{"compound": "Lu6Ge4O17", "space_group": "P2/c", "method": "DD-RSH-CAM with spin-orbit coupling", "calculated DD-RSH-CAM minimum direct gap minus fundamental gap [eV]": 0.00}